First-principles data

formula	space group	case	theory	surface energy γ [J m⁻²]
Y7Bi3O10Cl10	Pm	(001) surface	DFT (r2SCAN)	0.09